Calculated properties

r²SCAN+rVV10 with HSE06 band edges gives CuInTe2(001) grown on monoclinic Al2O3(100) a valence offset (film less substrate) of 2.31 eV and a conduction offset (film less substrate) of -3.49 eV.
r²SCAN gives a Hf5Si3 contact to Si(110), with Ir segregated at the interface an interface energy of 0.41 J/m².
HSE predicts that substitutional Hf on the Ni site at the NiSi0.5Ge0.5(10-1)/Si0.5Ge0.5(111) interface (1.88 × 10¹⁴ atoms per square centimeter) (remark: another sort of site lies lower; a lone dopant may differ; an idealized interface; the same calculation in r2SCAN failed its lab check) has a segregation energy (from the interior of NiSi0.5Ge0.5) of -1.67 eV and a shift of the electron barrier (doped less clean) of 0.15 eV.
r²SCAN+rVV10 gives AlInP2(100) [zincblende (110)] with a SiGe(110) overlayer a work of separation of 2.46 J/m², a shortest distance across of 2.29 Å and an interface dipole of 0.30 eV.
r²SCAN+rVV10 gives Zr2InN(0001) with an Ag(111) overlayer a work of separation of 3.11 J/m², a shortest distance across of 2.77 Å and a contact potential of 0.00 eV.
r²SCAN+rVV10 with HSE06 band edges predicts that SnF4(001) grown on SrCuAs(10-10) has a valence offset (film less substrate) of -4.96 eV and a conduction offset (film less substrate) of 0.06 eV.
a dielectric-dependent hybrid + spin-orbit coupling predicts that the junction between BaHfxTi1−xO3 (x = 0.75) and Ba0.5Pb0.5Hf0.25Sn0.75O3 grown on Ba0.5Pb0.5Hf0.25Sn0.75O3(001) has a hole barrier from the first layer into the second of -0.146 eV, a calculated first layer's gap of 4.443 eV and a calculated second layer's gap of 4.250 eV.
r²SCAN+rVV10 gives Pnma NiGe(101) on P63/mmc Ta2AlC(0001) a work of separation of 4.58 J/m², a shortest distance across of 2.40 Å and a contact potential of -0.47 eV.
HSE gives CaO(100) grown on hexagonal GaN(11-20) (remark: this method missed its lab check) a valence offset (film less substrate) of -0.66 eV and a conduction offset (film less substrate) of 1.44 eV. In the lab, the interface of GaN with CaO shows a valence band offset of 1 eV (GaN's edge is the higher, film, XPS) and a conduction band offset of 2.5 eV (CaO's edge is the higher, film, XPS).
r²SCAN+rVV10 gives BaNiF6(10-10) with a TaC(100) overlayer a shortest distance across of 1.91 Å and an interface dipole of -3.44 eV.
a dielectric-dependent hybrid + spin-orbit coupling predicts that the junction between β-AlInxGa1−xO3 (x = 0.5) and β-(AlxGa1−x)2O3 (x = 0.625) grown on β-Al0.25Ga1.75O3(−201) (remark: this method failed a lab check: barrier for holes) has a hole barrier from the first layer into the second of 0.557 eV.
r²SCAN+rVV10 gives LaPb3(100) with a ZrMo2(100) overlayer a work of separation of 2.76 J/m², a shortest distance across of 2.84 Å and a contact potential of -0.67 eV.